First-principles data

zinc blende Al0.75Sc0.25N with In on 2.08% of the cation sites, stress-free, one quasi-random Al35Sc12InN48 cell by HSE06 on r2SCAN+rVV10 geometries (remark: this method missed its lab check) => calculated band gap E$_{g}$ (counting any defect levels) 4.17 eV
indium-doped tetragonal ZrO$_{2}$ (space group P42/nmc) with In on 6.25% of its cation sites and compensating vacancies on 1.56% of its O sites, film constrained in plane to the (111) net of the polar phase, biaxially strained by +2%, own lowest-energy orientation, alloy modeled by one Zr$_{30}$In$_{2}$O$_{63}$ SQS by r2SCAN+rVV10 (remark: not checked against measurements; the tetragonal cell is distorted, and is tetragonal only on average) => calculated band gap E$_{g}$ (counting any defect levels) 4.00 eV
Sc-doped monoclinic ZrO$_{2}$ (P21/c) with Sc on 12.5% of cation sites and charge-compensating vacancies on 3.12% of O sites, 0 GPa, Zr$_{28}$Sc$_{4}$O$_{62}$ quasirandom supercell, single configuration by hybrid DFT (HSE06) (remark: not checked against measurements) => calculated band gap E$_{g}$ (counting any defect levels) 5.01 eV
polar orthorhombic (Pca21) ZrO2 with Ce on 9.38% of the cation sites, stress-free, one quasi-random Zr29Ce3O64 cell by DFT (PBEsol) (remark: not checked against measurements) => calculated band gap E$_{g}$ (counting any defect levels) 2.06 eV
aluminum-doped tetragonal Hf$_{0.5}$Zr$_{0.5}$O$_{2}$ (space group P42/nmc) with Al on 6.25% of its cation sites and compensating vacancies on 1.56% of its O sites, film constrained in plane to the (001) net of the polar phase, biaxially strained by -3%, own lowest-energy orientation, alloy modeled by one Hf$_{15}$Zr$_{15}$Al$_{2}$O$_{63}$ SQS by DFT-LDA (remark: not checked against measurements; the tetragonal cell is distorted, and is tetragonal only on average) => calculated band gap E$_{g}$ (counting any defect levels) 4.04 eV
Sr4Hf3O10 [P21/c] by HSE06 on r2SCAN+rVV10 geometries (remark: the Ruddlesden-Popper cell can't hold tilts that may lower it) => calculated band gap E$_{g}$ 5.83 eV
rutile TiO$_{2}$/HfO$_{2}$ (100) superlattice, bilayer period of 3 + 1 cation planes, mechanically free, symmetry P2 by HSE06 on r2SCAN+rVV10 geometries (remark: not checked against measurements) => calculated band gap E$_{g}$ 3.71 eV
Sr-doped monoclinic HfO$_{2}$ (P21/c) with Sr on 3.12% of cation sites and charge-compensating vacancies on 1.56% of O sites, film constrained in plane to the (001) net of the polar phase, biaxially strained by -2%, own lowest-energy orientation, alloy modeled by one Hf$_{31}$SrO$_{63}$ SQS by DFT-LDA (remark: not checked against measurements) => calculated band gap E$_{g}$ (counting any defect levels) 3.81 eV
tetragonal (P42/nmc) Hf0.75Zr0.25O2 with Sr on 6.25% of the cation sites and compensating vacancies on 3.12% of the O sites, stress-free, one quasi-random Hf23Zr7Sr2O62 cell by hybrid DFT (HSE06) (remark: not checked against measurements; the tetragonal cell is distorted, and is tetragonal only on average) => calculated band gap E$_{g}$ (counting any defect levels) 5.68 eV
polar o-Hf$_{0.5}$Zr$_{0.5}$O$_{2}$ with 6.25% of the cations replaced by Ga and 1.56% of the O sites left vacant as compensation, (001)-oriented film at -3% biaxial strain, single Hf$_{15}$Zr$_{15}$Ga$_{2}$O$_{63}$ special quasirandom structure by HSE06 on r2SCAN+rVV10 geometries (remark: not checked against measurements) => calculated band gap E$_{g}$ (counting any defect levels) 5.30 eV
anatase TiO$_{2}$:Bi (2 Bi replacing Ti, 1 O vacancy, 16-formula-unit cell), minimum-energy configuration among those examined, no residual stress, sp. gr. P$\bar{1}$ by DFT-LDA (remark: not checked against measurements; the anatase cell is partly reconstructed) => calculated band gap E$_{g}$ 1.71 eV
wurtzite Al$_{0.75}$Sc$_{0.25}$N with 8.33% La on the cation sublattice, (0001)-oriented film at -1% biaxial strain, single Al$_{32}$Sc$_{12}$La$_{4}$N$_{48}$ special quasirandom structure by r2SCAN+rVV10 (remark: the same calculation in HSE06 missed its lab check) => calculated band gap E$_{g}$ (counting any defect levels) 2.98 eV
180° domain wall on the (31$\bar{4}$0) plane in wurtzite ZnO, IDB* inversion domain boundary, kinks every 3½ unit cells, wall step by motion of these kinks, biaxial strain of -1% normal to the c axis by HSE06 on r2SCAN+rVV10 geometries (remark: not checked against measurements; small changes of the gap are unreliable) => calculated band gap E$_{g}$ (of a single domain, on the supercell's k-mesh) 2.52 eV, calculated band gap E$_{g}$ (with the walls, on the supercell's k-mesh) 2.52 eV, upward shift of the valence band top from its single-domain position 0.03 eV, conduction band offset relative to a single domain 0.03 eV
wurtzite GaN with 33.3% Gd on the cation sublattice, 0 GPa, Ga$_{32}$Gd$_{16}$N$_{48}$ quasirandom supercell, single configuration by DFT-LDA (remark: the same calculation in HSE06 missed its lab check; 4f levels left out) => calculated band gap E$_{g}$ (counting any defect levels) 1.82 eV
layered hexagonal (held flat) GaN with Gd on 50% of the cation sites, stress-free, one quasi-random Ga24Gd24N48 cell by HSE06 on r2SCAN+rVV10 geometries (remark: this method missed its lab check; 4f levels left out) => calculated band gap E$_{g}$ (counting any defect levels) 2.04 eV
perovskite modification of KNbO$_{3}$, (001) film at +2% biaxial strain, space group Amm2 by r2SCAN+rVV10 (remark: not checked against measurements) => calculated band gap E$_{g}$ 2.59 eV
the 180° domain wall on (010) in polar orthorhombic (Pca21) ZrO2, with the tetragonal pattern reversed and the polar layers shifted by half a cell, at -1% biaxial strain across the polar axis by HSE06 on r2SCAN+rVV10 geometries (remark: not checked against measurements) => calculated band gap E$_{g}$ (of a single domain, on the supercell's k-mesh) 5.53 eV, calculated band gap E$_{g}$ (with the walls, on the supercell's k-mesh) 4.99 eV, upward shift of the valence band top from its single-domain position 0.43 eV, conduction band offset relative to a single domain -0.11 eV
wurtzite AlN with 33.3% Yb on the cation sublattice, zero stress, single Al$_{32}$Yb$_{16}$N$_{48}$ SQS, lowest-energy unconstrained switching path found, 48 f.u. reversed by HSE06 on r2SCAN+rVV10 geometries (remark: 4f levels left out) => calculated band gap E$_{g}$ (at the transition state) 3.92 eV
VCl$_{2}$ [C2/m] by r2SCAN+rVV10//rev-vdW-DF2 (remark: open d shells are described poorly without a U; on a k-mesh that can miss the band edges) => calculated band gap E$_{g}$ 2.41 eV
Ti-doped tetragonal HfO$_{2}$ (P42/nmc) with 9.38% of the cation sites substituted, 0 GPa, Hf$_{29}$Ti$_{3}$O$_{64}$ quasirandom supercell, single configuration by HSE06 on r2SCAN+rVV10 geometries (remark: not checked against measurements; the tetragonal cell is distorted, and is tetragonal only on average) => calculated band gap E$_{g}$ (counting any defect levels) 5.18 eV
Y-doped layered hexagonal Al$_{0.75}$Sc$_{0.25}$N (8.33% of cation sites, layers held flat), 0 GPa, Al$_{32}$Sc$_{12}$Y$_{4}$N$_{48}$ quasirandom supercell, single configuration by HSE06 on r2SCAN+rVV10 geometries (remark: this method missed its lab check) => calculated band gap E$_{g}$ (counting any defect levels) 2.77 eV
Si-substituted Pca2₁ HfO$_{2}$, 6.25% of cation sites, (001)-oriented film at +1% epitaxial strain, biaxial, one Hf$_{30}$Si$_{2}$O$_{64}$ special quasirandom structure, uniform switching in which polar layers become spacers and vice versa by HSE06 on r2SCAN+rVV10 geometries (remark: the polar phase is strongly distorted) => calculated band gap E$_{g}$ (at the transition state) 6.29 eV
NaCl-type AlN with 25% Ca and 25% Ti substitution on the cation sublattice, 0 GPa, Al$_{24}$Ca$_{12}$Ti$_{12}$N$_{48}$ quasirandom supercell, single configuration by DFT (PBEsol) (remark: the same calculation in HSE06 missed its lab check) => calculated band gap E$_{g}$ (counting any defect levels) 1.06 eV
anatase TiO$_{2}$ with 2 Ti replaced by Sn in a supercell of 8 formula units, SG C2/m, 1 SQS cell, unstressed by DD-PBE0 on r2SCAN+rVV10 geometries (remark: not checked against measurements) => calculated band gap E$_{g}$ 3.84 eV
monoclinic (P21/c) Hf0.5Zr0.5O2 with Ce on 6.25% of the cation sites, clamped to the polar phase's (001) plane at -1% biaxial strain, in its own lowest orientation, one quasi-random Hf15Zr15Ce2O64 cell by HSE06 on r2SCAN+rVV10 geometries (remark: not checked against measurements) => calculated band gap E$_{g}$ (counting any defect levels) 4.25 eV
Sc-doped layered hexagonal AlN (12.5% of cation sites, layers held flat), 0 GPa, Al$_{42}$Sc$_{6}$N$_{48}$ quasirandom supercell, single configuration by DFT (r2SCAN) (remark: the same calculation in HSE06 missed its lab check) => calculated band gap E$_{g}$ (counting any defect levels) 2.95 eV
wurtzite ZnO with Cd on 33.3% of the cation sites, stress-free, one quasi-random Zn32Cd16O48 cell by HSE06 on r2SCAN+rVV10 geometries (remark: this method missed its lab check) => calculated band gap E$_{g}$ (counting any defect levels) 1.85 eV
Si-doped tetragonal Hf$_{0.5}$Zr$_{0.5}$O$_{2}$ (P42/nmc) with 9.38% of the cation sites substituted, 0 GPa, Zr$_{15}$Hf$_{14}$Si$_{3}$O$_{64}$ quasirandom supercell, single configuration by HSE06 on r2SCAN+rVV10 geometries (remark: not checked against measurements; the tetragonal cell is distorted, and is tetragonal only on average) => calculated band gap E$_{g}$ (counting any defect levels) 5.86 eV
polar o-HfO$_{2}$ with 12.5% of the cations replaced by Eu and 3.12% of the O sites left vacant as compensation, 0 GPa, Hf$_{28}$Eu$_{4}$O$_{62}$ quasirandom supercell, single configuration by hybrid DFT (HSE06) (remark: not checked against measurements; 4f levels left out) => calculated band gap E$_{g}$ (counting any defect levels) 5.39 eV
Ce-doped tetragonal HfO$_{2}$ (P42/nmc) with 6.25% of the cation sites substituted, film constrained in plane to the (111) net of the polar phase, biaxially strained by +3%, own lowest-energy orientation, alloy modeled by one Hf$_{30}$Ce$_{2}$O$_{64}$ SQS by HSE06 on r2SCAN+rVV10 geometries (remark: not checked against measurements; the tetragonal cell is distorted, and is tetragonal only on average) => calculated band gap E$_{g}$ (counting any defect levels) 3.95 eV
tetragonal (P42/nmc) HfO2 with Sc on 3.12% of the cation sites and H on 1.56% of the anion sites, stress-free, one quasi-random Hf31ScO63H cell by DFT (PBEsol) (remark: not checked against measurements) => calculated band gap E$_{g}$ (counting any defect levels) 4.32 eV
Si-doped m-HfO$_{2}$ (space group P21/c), 3.12 cat.% Si, with uncompensated O vacancies at 3.12% of O sites, 0 GPa, Hf$_{31}$SiO$_{62}$ quasirandom supercell, single configuration by hybrid DFT (HSE06) (remark: not checked against measurements) => calculated band gap E$_{g}$ (counting any defect levels) 2.18 eV